Simulation summary

| Crystal | Space group | Functional | Occupied Pd d-band center [eV] |
|---|---|---|---|
| hafnium palladium germanide HfPdGe | Pnma | r²SCAN | -3.93 |